compound & system & theory & remark & result \\
\hline
gas-phase DEA reaction CF₃CH₂CF₃ + e⁻ → CF₃CH₂CF₂ + F⁻ & parent molecule: 1,1,1,3,3,3-hexafluoropropane & PBE0-D3(BJ)//ωB97X-D3(BJ) & not checked against measurements & thermochemical threshold at 0 K 1.97 eV \\
*CH₃CCHC(C)O → *CH₃CCHCC + *O over Mo(321) & - & harmonic transition-state theory on optB88-vdW//rev-vdW-DF2 & the same calculation in rev-vdW-DF2 missed its lab check on barriers & 200 °C forward rate constant, log10(k/s⁻¹) 7.3; 300 °C forward rate constant, log10(k/s⁻¹) 8.3; 400 °C forward rate constant, log10(k/s⁻¹) 9.0; log10 of the site-normalized backward rate constant in s⁻¹ at unit coverages, 300 °C -6.1 \\
amorphous SiO2 with 4.1 OH per nm² & TaCl5 adsorbed on a full inhibitor layer of (dimethylamino)trimethylsilane (bound by SiMe3(NMe2) + H* → SiC3H9* + C2H7N; 2.8 per nm²), less one molecule per cell,, 1.45 nm² cell & ωB97M-V//r2SCAN+rVV10 & not checked against measurements; one patch of a glass that a learned potential made; the slab has a lower form & adsorption energy of the intact molecule, negative when bound -0.97 eV \\
amorphous InGaZnO₄ generated with a cooling rate of 3 K/ps & In atom (bonded to 6 O; to 5 O without the defect; 2.69 Å from the defect) at interstitial H (charge +1; as a hydroxyl; nearest metals Ga at 2.5 Å, Ga at 2.6 Å, In at 2.6 Å, In at 2.7 Å and In at 2.7 Å) & HSE06 on r2SCAN geometries & such values missed their lab check, which had only other elements; a learned potential made the glass; the sign means little, as η is near 1 & nuclear quadrupole interaction constant C_Q(¹¹⁵In) -303 MHz \\
gaseous MoH(CO)2⁺ & triplet, cation of: dicarbonylhydridomolybdenum & ωB97M-V//ωB97X-D3(BJ) & the singlet is spin-contaminated, so the true gap is probably about twice this; a ground state's spin is unsure & singlet–triplet electronic energy gap (E_S − E_T) 0.32 eV \\
an isolated pair of neutral O and Ga atoms & lowest electronic state found, head-on collision, by centre-of-mass energy & scalar-relativistic CCSD(T) & not checked against measurements; less sure, as one determinant describes the pair poorly & r_min at 3000 eV 0.2505 Å \\
tetragonal (P42/nmc) ZrO₂:La with La at a cation-site fraction of 6.25% and compensating V_O at an O-site fraction of 1.56% & +1% biaxial strain relative to the polar phase's (111) plane, lowest-energy orientation for this phase, one Zr₃₀La₂O₆₃ SQS cell & r2SCAN+rVV10 & - & volume per cation 34.63 Å³; (σ_xx + σ_yy)/2 with z along the plane normal, tensile positive 2.5 GPa \\
[CoF₂(H₂O)₄](aq) & octahedral, spin multiplicity 4 & B3LYP-D4/C-PCM with no outer waters & - & length of the shortest Co–F bond 1.960 Å; d_max(Co–F) 1.968 Å; shortest Co–O_w bond distance 2.197 Å; max. cobalt–water bond length r(Co–O_w) 2.206 Å \\
β-Ga₂O₃(2̄01) capped with amorphous Al₂O₃ & model's only O atom bonded to two Al and two Ga in the amorphous Al2O3 in a stack & PBEsol on HSE06 geometries & atoms' shifts narrowly missed their lab check; one small model of the interface; the glass has partly ordered; includes this model's interface dipole & initial-state O 1s binding-energy shift (relative to the mean line inside the β-Ga2O3) -0.07 eV \\
Ca-doped m-HfO₂ (P21/c), 3.12 cat% Ca, with 1.56% compensating O vacancies & -1% biaxial strain relative to the polar phase's (111) plane, lowest-energy orientation for this phase, one Hf₃₁CaO₆₃ SQS cell & r2SCAN+rVV10 & the monoclinic phase is strongly distorted & mean Z* of Ca 2.56 e; mean Z* of Hf 5.15 e; mean Z* of O -2.57 e \\
hydrogen interstitial (H_i) in a-In-Ga-Zn-O with In:Ga:Zn = 1:3:6 & - & r2SCAN & a learned potential made the glass; not checked against measurements; in r2SCAN it would probably ionise first at some sites & standard deviation over sites of the lowest single-hop migration barrier for H moving between metal atoms, charge state -1 0.37 eV \\
gaseous Ni(CO)2(NCMe) & name: (acetonitrile)dicarbonylnickel & ωB97M-V without VV10//ωB97X-D3(BJ) & not checked against measurements & mean static electronic polarizability ⟨α⟩ 14.2 Å³ \\
indium zinc oxide (amorphous, 1 In per 5 Zn) & O atom (neighbours Zn at 1.92 Å (which has 4 O), Zn at 1.94 Å (4 O), Zn at 1.95 Å (4 O), Zn at 2.14 Å (4 O); 2.42 Å from the defect) at interstitial H (charge -1; as H on metal; nearest metals Zn at 1.6 Å, Zn at 1.7 Å, Zn at 2.7 Å, Zn at 2.7 Å and Zn at 2.8 Å) & r2SCAN & not checked against measurements; a learned potential made the glass; usually not the lowest form at this charge; without the cell's charged background, about 0.2 eV higher per unit of positive charge; with the core hole its sign may differ & initial-state O 1s core-level binding energy shift relative to the O average in the defect-free film -0.24 eV; change in the atom's initial-state O 1s binding energy on introducing the defect -0.62 eV \\
non-polar Pbcn phase of HfO₂ with 6.25% of the cations replaced by Al and 1.56% of the O sites vacant for charge compensation & -1% biaxial strain relative to the polar phase's (001) plane, lowest-energy orientation for this phase, one Hf₃₀Al₂O₆₃ SQS cell & r2SCAN+rVV10 & not checked against measurements & calculated energy gap (counting any defect levels) 4.33 eV \\
AlN constrained to the flat-layered hexagonal structure and containing 6.25% Zn on a cation basis plus compensating V_N on 2.08% of the N sublattice & σ = 0, single SQS configuration, Al₄₅Zn₃N₄₇ & HSE06 on r2SCAN+rVV10 geometries & not checked against measurements & valence-band maximum relative to that of the wurtzite phase, aligned at the anions 0.78 eV; LUMO level relative to the wurtzite phase's LUMO, aligned at the anions 0.43 eV \\
Br_Cu in Cu(110) (site depth 2.5 Å) & - & RPBE on rescaled rev-vdW-DF2 geometries & the same calculation in rev-vdW-DF2 missed its lab check on pure metals & substitution energy of Br for Cu (Br referenced to gas-phase HBr minus ½ H₂, Cu to solid Cu) 2.57 eV; seg. energy (ref. like site at depth 3.7 Å, negative favors this site) -0.07 eV \\